Calculated properties

According to ωB97M-V//r²SCAN+rVV10, the reaction O-H* + Ru(EtCp)2 → O-Ru(EtCp)* + EtCpH (Ru(EtCp)2 = bis(ethylcyclopentadienyl)ruthenium) on aminated (001) surface of monoclinic HfO₂ with bridging NH₂ and OH densities of 3.8 and 3.8 nm⁻², respectively (1.06 nm² cell) (remark: r2SCAN+rVV10 missed its lab check on barriers; a higher saddle may lie on the way; crowded by its periodic images; the slab has a lower form) has a reaction barrier from the adsorbed state of 2.67 eV and an ETS relative to the separated reactants of 1.57 eV.
According to transition-state theory on r²SCAN+rVV10, the reaction LaCp3 → La(C5H5)2* + C5H5* (LaCp3 = tris(cyclopentadienyl)lanthanum) on clean TiN (100) facet (1.16 nm² cell, gas at 10 Pa) (remark: this method missed its lab check on sticking probabilities; crowded by its periodic images; the path was followed in a higher electronic state; with estimated vibrations) has a log10(ν / s⁻¹) of the reaction out of the adsorbed state at 250 °C of 13.6 and a common logarithm of the forward reaction rate coefficient (per second, from the adsorbed state) at 250 °C of 9.7.
According to rev-vdW-DF2//r²SCAN+rVV10, the reaction Mo(CO)6 → Mo(CO)5* + CO at a full inhibitor layer of (dimethylamino)dimethyl(octyl)silane (bound by SiMe2(nOct)(NMe2) + H* → SiC10H23* + C2H7N; 2.8 per nm²), less one molecule per cell, on amorphous SiO₂ with 4.1 OH/nm² (1.45 nm² cell) (remark: not checked against measurements; one patch of a glass that a learned potential made; the reference layer relaxed to a lower form; the slab has a lower form) has an ETS relative to the separated reactants of 1.13 eV, a reaction barrier from the adsorbed state of 1.60 eV, a change in transition-state energy due to the inhibitor (inhibited − uninhibited, most favorable site on each) of 0.61 eV, an energy change of reaction from isolated reactants to adsorbed products of 0.55 eV and a reaction energy from the separated reactants to the separated products of 0.67 eV.
At the transition-state theory on optB88-vdW//r²SCAN+rVV10 level, ZrCl4 adsorbed on a full inhibitor layer of aniline (bound by aniline → C6H6N* + ½ H2; 2.7 per nm²) on bare W(110) (1.48 nm² cell) (remark: not checked against measurements; with estimated vibrations) shows a kB T² d ln k_des/dT for molecular desorption at 250 °C of 0.70 eV, a log10 of the first-order rate constant for molecular desorption in s⁻¹ at 150 °C of 9.4, a log10 of the first-order rate constant for molecular desorption in s⁻¹ at 250 °C of 11.0 and a log10 of the first-order rate constant for molecular desorption in s⁻¹ at 350 °C of 12.0.